Simulation summary

Q: What does HSE06 hybrid DFT give for PbMgSe2 (Pmc2_1)?
A: The theoretical band gap is 2.4 eV.

Task: estimate the AM05 result for body-centered cubic Mo (under uniaxial strain of +2.4% in the [001] direction).
Answer: mean density of states in a window of roughly ±0.2 eV centred on EF 0.625 states/eV per atom, mean magnitude of the group velocity on the Fermi surface 7.915 10⁵ m/s and σ (uniaxial, tension positive) 9.667 GPa

Q: What does rev-vdW-DF2 give for W2MoSe3STe2 (P1) (P1 order with 46% unlike pairs)?
A: The volume is 22 Å³ per atom.

Task: estimate the N12 result for VO (P6_3mc).
Answer: mean density of states in a window of roughly ±0.4 eV centred on EF 1.065 states/eV per atom and structural energy difference relative to the R-3m form 52.49 meV per atom

Task: estimate the DFT-LDA result for V2Sn3S6Se4 (P3m1).
Answer: theoretical band gap 0.0 eV

Q: What does RPA@r2SCAN give for Ni5PbAs (P4/mmm)?
A: The E_form is 0.0 eV per atom.

Q: What does rMGGAC give for CrIrGa (P3m1)?
A: The total magnetic moment per atom is 1.1 Bohr magnetons per atom.

Q: What does r2SCAN meta-GGA give for Na2SrBe2F8 (R-3m) ([11-20]–[1-100] shear strain: +2.4%)?
A: The E_strain is -6.488 meV per atom and the stress in shear is 0.446 GPa.